Calculated properties

* individual Ti adatom on Cu(100) at +1.5% (tensile) in-plane biaxial strain: RPBE (remark: not checked against measurements) hopping diffusion barrier in the easiest direction 0.457 eV, barrier for exchange with a surface atom 0.453 eV
* single Nb atom adsorbed on Rh(110): PBEsol (remark: the same calculation in r2SCAN+rVV10 missed its lab check on barriers; the adatom is metastable, as it's lower once it enters or rearranges the surface) hopping diffusion barrier in the easiest direction 0.303 eV, hopping diffusion barrier in the second easiest direction 1.865 eV, barrier for exchange with a surface atom 0.375 eV
* a single Al adatom on Al(111) with W in a quarter of its top layer: r2SCAN+rVV10 (remark: not checked against measurements; the added element's arrangement is assumed) hopping diffusion barrier in the easiest direction 0.678 eV, barrier for exchange with a surface atom 0.139 eV